Simulation summary

* amorphous SiO2 with 4.1 OH per nm², tetrakis(tert-butoxo)hafnium adsorbed on a full inhibitor layer of acetic acid (bound by AcOH + OH* → C2H3O2* + H2O; 3.4 per nm²), less one molecule per cell,, 1.45 nm² cell: transition-state theory on optB88-vdW//r²SCAN+rVV10 (remark: not checked against measurements; one patch of a glass that a learned potential made; the slab has a lower form; with estimated vibrations) Arrhenius activation energy of molecular desorption at 250 °C 1.42 eV, log10 k_des (k_des in s⁻¹) for desorption of the intact molecule at 150 °C 6.3, log10 k_des (k_des in s⁻¹) for desorption of the intact molecule at 250 °C 9.6, log10 k_des (k_des in s⁻¹) for desorption of the intact molecule at 350 °C 11.8
* a-HfO₂ with a surface OH coverage of 6.7 per nm², reaction O-H* + Hf(MeCp)2Me2 → O-Hf(MeCp)2Me* + CH4 (Hf(MeCp)2Me2 = dimethylbis(methylcyclopentadienyl)hafnium) at a full inhibitor layer of (dimethylamino)trimethylsilane (bound by SiMe3(NMe2) + H* → SiC3H9* + C2H7N; 2.5 per nm²), surface cell area 1.19 nm², p = 10 Pa: transition-state theory on r²SCAN+rVV10 (remark: not checked against measurements; a surface atom is drawn up, over an unknown barrier; one patch of a glass that a learned potential made; with estimated vibrations) Arrhenius activation energy for desorption of the gaseous product at 250 °C 0.11 eV, log10 of the product desorption prefactor in s⁻¹ (250 °C) 12.9, log10 of the rate coefficient for desorption of the gaseous product in s⁻¹ at 250 °C 11.8
* Ru(0001) with 6.0 Cl per nm² on its terrace, etch step *RuO3 + *Cl → RuO3Cl(g) (the Ru is an adatom, and takes Cl from the terrace), 1.01 nm² cell: r²SCAN+rVV10 (remark: the saddle may be that of another motion) atomic charge of the reacting Cl atom at the transition state from Bader analysis -0.48 e
* dissociation of adsorbed CH₂CH into adsorbed C₂H₂ and H on Ir(211): optB88-vdW//rev-vdW-DF2 (remark: the same calculation in rev-vdW-DF2 missed its lab check) intrinsic activation energy of the surface step, from the adsorbed reactant 0.73 eV